First-principles data

- 56.6In2O3–20.4Ga2O3–23HfO2 glass (mol%): r²SCAN+rVV10 (remark: a learned potential made the glass) k_min(300 K) in the Cahill-Pohl model 0.90 W/(m K), high-temperature k_min from the Cahill model 1.0 W/(m K), longitudinal sound speed c_L 4.95 km s⁻¹, transverse acoustic velocity 2.49 km s⁻¹
- amorphous Sb48Ge12Te40: r²SCAN+rVV10 (remark: a learned potential made the glass; its conductivities tend to be high) k_min(300 K) in the Cahill-Pohl model 0.26 W/(m K), high-temperature k_min from the Cahill model 0.27 W/(m K), longitudinal sound speed c_L 2.36 km s⁻¹, transverse acoustic velocity 1.30 km s⁻¹
- 45.7HfO2–40ZrO2–14.3Al2O3 glass (mol%): r²SCAN+rVV10 (remark: a learned potential made the glass) k_min(300 K) in the Cahill-Pohl model 1.0 W/(m K), high-temperature k_min from the Cahill model 1.1 W/(m K), longitudinal sound speed c_L 5.36 km s⁻¹, transverse acoustic velocity 2.77 km s⁻¹
- amorphous Zn51Al35Ga7Mg7 oxide: r²SCAN+rVV10 (remark: a learned potential made the glass) k_min(300 K) in the Cahill-Pohl model 1.1 W/(m K), high-temperature k_min from the Cahill model 1.3 W/(m K), longitudinal sound speed c_L 5.97 km s⁻¹, transverse acoustic velocity 3.05 km s⁻¹
- In16As7Se77 glass: r²SCAN+rVV10 (remark: a learned potential made the glass; its conductivities tend to be high) k_min(300 K) in the Cahill-Pohl model 0.29 W/(m K), high-temperature k_min from the Cahill model 0.29 W/(m K), longitudinal sound speed c_L 2.38 km s⁻¹, transverse acoustic velocity 1.29 km s⁻¹
- 92Ta2O5-8Nb2O5 glass (mol%): r²SCAN+rVV10 (remark: a learned potential made the glass) k_min(300 K) in the Cahill-Pohl model 0.73 W/(m K), high-temperature k_min from the Cahill model 0.78 W/(m K), longitudinal sound speed c_L 4.00 km s⁻¹, transverse acoustic velocity 2.17 km s⁻¹
- H7.1Si92.9 glass (2.4 g/cm3): r²SCAN+rVV10 (remark: a learned potential made the glass) k_min(300 K) in the Cahill-Pohl model 1.1 W/(m K), high-temperature k_min from the Cahill model 1.3 W/(m K), longitudinal sound speed c_L 7.67 km s⁻¹, transverse acoustic velocity 4.33 km s⁻¹
- amorphous Si60B40 at 1.956 g/cm³: r²SCAN+rVV10 (remark: a learned potential made the glass) k_min(300 K) in the Cahill-Pohl model 1.1 W/(m K), high-temperature k_min from the Cahill model 1.4 W/(m K), longitudinal sound speed c_L 7.71 km s⁻¹, transverse acoustic velocity 4.79 km s⁻¹
- Ge14Se47Te39 glass: r²SCAN+rVV10 (remark: a learned potential made the glass; its conductivities tend to be high) k_min(300 K) in the Cahill-Pohl model 0.24 W/(m K), high-temperature k_min from the Cahill model 0.24 W/(m K), longitudinal sound speed c_L 2.14 km s⁻¹, transverse acoustic velocity 1.16 km s⁻¹
- Si79C21 glass (2.414 g/cm3): r²SCAN+rVV10 (remark: a learned potential made the glass) k_min(300 K) in the Cahill-Pohl model 1.2 W/(m K), high-temperature k_min from the Cahill model 1.5 W/(m K), longitudinal sound speed c_L 8.23 km s⁻¹, transverse acoustic velocity 5.03 km s⁻¹
- As8Se87S5 glass: r²SCAN+rVV10 (remark: a learned potential made the glass; its conductivities tend to be high) k_min(300 K) in the Cahill-Pohl model 0.23 W/(m K), high-temperature k_min from the Cahill model 0.23 W/(m K), longitudinal sound speed c_L 1.96 km s⁻¹, transverse acoustic velocity 1.03 km s⁻¹
- Ga12Te88 glass: r²SCAN+rVV10 (remark: a learned potential made the glass; its conductivities tend to be high) k_min(300 K) in the Cahill-Pohl model 0.23 W/(m K), high-temperature k_min from the Cahill model 0.24 W/(m K), longitudinal sound speed c_L 2.20 km s⁻¹, transverse acoustic velocity 1.21 km s⁻¹
- Si73C27 glass (2.199 g/cm3): r²SCAN+rVV10 (remark: a learned potential made the glass) k_min(300 K) in the Cahill-Pohl model 1.1 W/(m K), high-temperature k_min from the Cahill model 1.4 W/(m K), longitudinal sound speed c_L 7.66 km s⁻¹, transverse acoustic velocity 4.81 km s⁻¹
- 52SnO2–32ZnO–16WO3 glass (mol%): r²SCAN+rVV10 (remark: a learned potential made the glass) k_min(300 K) in the Cahill-Pohl model 0.82 W/(m K), high-temperature k_min from the Cahill model 0.90 W/(m K), longitudinal sound speed c_L 4.38 km s⁻¹, transverse acoustic velocity 2.30 km s⁻¹
- Ge27Te73 glass: r²SCAN+rVV10 (remark: a learned potential made the glass; its conductivities tend to be high) k_min(300 K) in the Cahill-Pohl model 0.23 W/(m K), high-temperature k_min from the Cahill model 0.24 W/(m K), longitudinal sound speed c_L 2.18 km s⁻¹, transverse acoustic velocity 1.18 km s⁻¹
- Sb28Se52S20 glass: r²SCAN+rVV10 (remark: a learned potential made the glass; its conductivities tend to be high) k_min(300 K) in the Cahill-Pohl model 0.28 W/(m K), high-temperature k_min from the Cahill model 0.29 W/(m K), longitudinal sound speed c_L 2.35 km s⁻¹, transverse acoustic velocity 1.25 km s⁻¹
- Si57C31N12 glass (2.736 g/cm3): r²SCAN+rVV10 (remark: a learned potential made the glass) k_min(300 K) in the Cahill-Pohl model 1.5 W/(m K), high-temperature k_min from the Cahill model 2.2 W/(m K), longitudinal sound speed c_L 9.63 km s⁻¹, transverse acoustic velocity 5.93 km s⁻¹
- Si0.92Zr0.08O0.225N1.183 glass: r²SCAN+rVV10 (remark: a learned potential made the glass) k_min(300 K) in the Cahill-Pohl model 1.5 W/(m K), high-temperature k_min from the Cahill model 2.1 W/(m K), longitudinal sound speed c_L 9.01 km s⁻¹, transverse acoustic velocity 5.13 km s⁻¹
- Sb10Te75Se15 glass: r²SCAN+rVV10 (remark: a learned potential made the glass; its conductivities tend to be high) k_min(300 K) in the Cahill-Pohl model 0.23 W/(m K), high-temperature k_min from the Cahill model 0.24 W/(m K), longitudinal sound speed c_L 2.19 km s⁻¹, transverse acoustic velocity 1.17 km s⁻¹
- amorphous As32Si25Te43: r²SCAN+rVV10 (remark: a learned potential made the glass; its conductivities tend to be high) k_min(300 K) in the Cahill-Pohl model 0.29 W/(m K), high-temperature k_min from the Cahill model 0.30 W/(m K), longitudinal sound speed c_L 2.51 km s⁻¹, transverse acoustic velocity 1.39 km s⁻¹
- Zr0.55Si0.37La0.08O1.401N0.372 glass: r²SCAN+rVV10 (remark: a learned potential made the glass) k_min(300 K) in the Cahill-Pohl model 1.1 W/(m K), high-temperature k_min from the Cahill model 1.3 W/(m K), longitudinal sound speed c_L 6.04 km s⁻¹, transverse acoustic velocity 3.15 km s⁻¹
- 91ZrO2-9HfO2 glass (mol%): r²SCAN+rVV10 (remark: a learned potential made the glass) k_min(300 K) in the Cahill-Pohl model 1.1 W/(m K), high-temperature k_min from the Cahill model 1.3 W/(m K), longitudinal sound speed c_L 6.03 km s⁻¹, transverse acoustic velocity 3.13 km s⁻¹
- C42H29Si29 glass (2.321 g/cm3): r²SCAN+rVV10 (remark: a learned potential made the glass) k_min(300 K) in the Cahill-Pohl model 1.7 W/(m K), high-temperature k_min from the Cahill model 2.6 W/(m K), longitudinal sound speed c_L 9.49 km s⁻¹, transverse acoustic velocity 5.79 km s⁻¹
- 75.8TiO2–20.5Ta2O5–3.7Nb2O5 glass (mol%): r²SCAN+rVV10 (remark: a learned potential made the glass) k_min(300 K) in the Cahill-Pohl model 0.97 W/(m K), high-temperature k_min from the Cahill model 1.1 W/(m K), longitudinal sound speed c_L 5.07 km s⁻¹, transverse acoustic velocity 2.73 km s⁻¹